Crystal	Space group	Theory	Energy spacing of the two uppermost valence bands [eV]
SrTiF₆·2H₂O	No. 14	r2SCAN meta-GGA	0.00
Ca2PaScBi4	P2/m	r2SCAN+rVV10	0.00
Fr₂CdBr₂Cl₂	No. 139	r2SCAN+rVV10	0.04
barium monoxide	No. 194	r2SCAN+rVV10	0.19
Cs₅AsP₄Se₁₂	No. 84	r2SCAN+rVV10	0.05
Cs₂Pb(NO₃)₂Cl₂	No. 141	r2SCAN meta-GGA	0.00
Tl₂PdICl₃	No. 38	r2SCAN+rVV10	0.11
C₁₆H₁₆ClN₃O₄	No. 2	r2SCAN+rVV10	0.16
AgRhSe₂	No. 194	r2SCAN meta-GGA	0.00
Na₅NbO₅	No. 15	r2SCAN meta-GGA	0.00
LaSnTe₃	No. 12	r2SCAN+rVV10	0.58
Cs₂SbCl₇	No. 225	r2SCAN+rVV10	0.00
K₃LiBe₂H₈	No. 164	r2SCAN meta-GGA	0.36
Cs₂HgTl₂Te₂	No. 12	r2SCAN+rVV10	0.49
LiHgAs	No. 70	r2SCAN meta-GGA	0.00
Na5BiTe4	Immm	r2SCAN+rVV10	0.52
Hf3TiSe8	R-3m	r2SCAN+rVV10	0.00
Ruddlesden-Popper barium orthostannate	-	r2SCAN meta-GGA	0.15
LaBr₂F	No. 194	r2SCAN+rVV10	0.20
indium monotelluride	No. 194	r2SCAN+rVV10	0.87
Pb6Sb2O13	Imm2	r2SCAN meta-GGA	0.00
Sr₅VN₅	No. 57	r2SCAN meta-GGA	0.00
ordered SBr₀.₅Cl₀.₅	No. 1	r2SCAN+rVV10	0.05
NdPmBr₃	No. 12	r2SCAN+rVV10	0.24